Simulation summary

| formula | system | theory | result |
|---|---|---|---|
| (Mg_Al, O_N) defect pair at the 180° domain wall parallel to (213̄0) in hexagonal wurtzite AlN | IDB* structure, kink-kink separation 2.5 cells, kink-mediated wall motion using the existing kinks, charge q = 0, defect at (0.333, 0.667, 0) + (-0.333, 0.333, 0) in nonpolar-parent fractional coordinates, areal density 1/(82 Å²) on the wall | r²SCAN+rVV10 | d_min(O) in the preferred domain 1.88 Å; Bader partial charge of the oxygen atom in its preferred domain -1.79 e |
| O_N at the 180° domain wall parallel to (101̄0) in hexagonal wurtzite AlN | IDB* zigzag inversion boundary, net charge +1 on the defect, defect density on the wall 1 per 185 Å² | r²SCAN+rVV10 | shortest O bond length at the most stable site at the domain wall 1.92 Å; net Bader charge of O at its preferred position at the wall -1.79 e; d_min(O) in the preferred domain 1.95 Å; Bader partial charge of the oxygen atom in its preferred domain -1.80 e |
| (Sc_Al, O_N) defect pair at the 180° domain wall parallel to (101̄0) in hexagonal wurtzite AlN | zigzag-type inversion domain wall (IDB*), charge +1, defect occupying (0.333, 0.667, 0) and (-0.333, 0.333, 0) of the non-polar reference cell, one per 93 Å² of wall | r²SCAN+rVV10 | d_min(O) in the preferred domain 1.90 Å; Bader partial charge of the oxygen atom in its preferred domain -1.72 e |